{"formula": "tetragonal Ti₅NiIr₄", "sg": "P4/mmm, tetragonal", "xc": "r2SCAN", "interband imaginary permittivity ε″ at 0.5 eV": 59, "interband imaginary permittivity ε″ at 0.75 eV": 27, "interband imaginary permittivity ε″ at 1 eV": 13, "interband imaginary permittivity ε″ at 1.25 eV": 16, "interband imaginary permittivity ε″ at 1.5 eV": 20, "interband imaginary permittivity ε″ at 2 eV": 22}